rutile TiO2 with 2 Er for Ti and 1 O vacancy in 12 formula units, lowest arrangement found, stress-free, space group Pm
functional: r2SCAN+rVV10
remark: not checked against measurements; the rutile cell can't hold a distortion that may lower it; its symmetry isn't settled; 4f levels left out
O-projected weight of the valence band edge: 0.98
Ti contribution to the conduction band minimum: 0.89
O contribution to the conduction band minimum: 0.09

rutile TiO2 with 1 Ti replaced by La and 1 interstitial lithium in a supercell of 8 formula units, relaxed to zero stress, lowest-energy configuration sampled, SG P1
functional: r2SCAN+rVV10
remark: not checked against measurements; the rutile cell is partly reconstructed
O-projected weight of the valence band edge: 0.97
Ti contribution to the conduction band minimum: 0.94
O contribution to the conduction band minimum: 0.05

rutile TiO2 with 2 Ti replaced by La and 2 interstitial hydrogen in a supercell of 8 formula units, most stable configuration found, cell and ions fully relaxed, P-1 symmetry
functional: r2SCAN+rVV10
remark: not checked against measurements; the rutile cell is probably only metastable; the rutile cell is partly reconstructed
O-projected weight of the valence band edge: 0.96
Ti contribution to the conduction band minimum: 0.92
O contribution to the conduction band minimum: 0.07

Sn-substituted anatase TiO2 (5 Sn on Ti sites per 8 formula units), SQS, no configurational averaging, zero stress, space group: P2
functional: r2SCAN+rVV10
remark: not checked against measurements
O-projected weight of the valence band edge: 0.96
Ti contribution to the conduction band minimum: 0.79
O contribution to the conduction band minimum: 0.10
Sn contribution to the conduction band minimum: 0.10

4-formula-unit SrTiO3 perovskite supercell with 1 Zr substituted for Ti, fully strained epitaxial (110) film on SrRuO3, P1 phase
functional: r2SCAN+rVV10
remark: not checked against measurements; for one orientation of the dopants
O-projected weight of the valence band edge: 0.97
Ti contribution to the conduction band minimum: 0.91
O contribution to the conduction band minimum: 0.07

perovskite SrTiO3 with 1 Zr for Ti in 4 formula units, (110) film at 0% biaxial strain, space group P1
functional: r2SCAN+rVV10
remark: not checked against measurements; for one orientation of the dopants
O-projected weight of the valence band edge: 0.97
Ti contribution to the conduction band minimum: 0.91
O contribution to the conduction band minimum: 0.07

Hf-doped Sr3Ti2O7 (Ruddlesden-Popper phase, 1 Ti replaced per 2 formula units), C2 symmetry, relaxed to zero stress
functional: r2SCAN+rVV10
remark: not checked against measurements
O-projected weight of the valence band edge: 0.98
Ti contribution to the conduction band minimum: 0.95

Al/P co-substituted anatase TiO2 with 1 Al and 1 P on the Ti sublattice per 16 f.u., relaxed to zero stress, lowest-energy configuration sampled, SG P1
functional: r2SCAN+rVV10
remark: not checked against measurements
O-projected weight of the valence band edge: 0.96
Ti contribution to the conduction band minimum: 0.97

perovskite SrHfO3, (001) film at +1% biaxial strain, space group Pnma
functional: r2SCAN+rVV10
remark: not checked against measurements
O-projected weight of the valence band edge: 0.93
Hf contribution to the conduction band minimum: 0.82
Sr contribution to the conduction band minimum: 0.12
O contribution to the conduction band minimum: 0.06

anatase phase of TiO2, (112) layer biaxially strained by -0.5%, C2/c space group
functional: r2SCAN+rVV10
remark: not checked against measurements
O-projected weight of the valence band edge: 0.97
Ti contribution to the conduction band minimum: 0.98

perovskite-structured YAlO3, fully relaxed, space group Pnma
functional: r2SCAN+rVV10
remark: not checked against measurements
O-projected weight of the valence band edge: 0.92
Y-projected weight of the valence band edge: 0.07
Y contribution to the conduction band minimum: 0.83
O contribution to the conduction band minimum: 0.17

rutile TiO2 with 1 Dy for Ti and 1 interstitial H in 8 formula units, lowest arrangement found, stress-free, space group P1
functional: r2SCAN+rVV10
remark: not checked against measurements; 4f levels left out
O-projected weight of the valence band edge: 0.98
Ti contribution to the conduction band minimum: 0.95
O contribution to the conduction band minimum: 0.05

rutile TiO2 with 2 Gd for Ti and 1 O vacancy in 8 formula units, lowest arrangement found, stress-free, space group C2
functional: r2SCAN+rVV10
remark: not checked against measurements; 4f levels left out
O-projected weight of the valence band edge: 0.99
Ti contribution to the conduction band minimum: 0.93
O contribution to the conduction band minimum: 0.05

N/F-substituted CaTiO3 in the perovskite structure (1 O-site N and 1 O-site F per 8 f.u.), relaxed to zero stress, lowest-energy configuration sampled, SG P1
functional: r2SCAN+rVV10
remark: not checked against measurements
O-projected weight of the valence band edge: 0.49
N-projected weight of the valence band edge: 0.38
Ti-projected weight of the valence band edge: 0.08
Ti contribution to the conduction band minimum: 0.93
O contribution to the conduction band minimum: 0.05

8-formula-unit SrTiO3 perovskite supercell with 1 Sn substituted for Ti, stress-free, space group R3
functional: r2SCAN+rVV10
remark: not checked against measurements
O-projected weight of the valence band edge: 0.98
Ti contribution to the conduction band minimum: 0.93

rutile TiO2, (110) film clamped to the lattice of WO2, space group Imma
functional: r2SCAN+rVV10
remark: not checked against measurements
O-projected weight of the valence band edge: 0.93
Ti-projected weight of the valence band edge: 0.07
Ti contribution to the conduction band minimum: 0.93
O contribution to the conduction band minimum: 0.07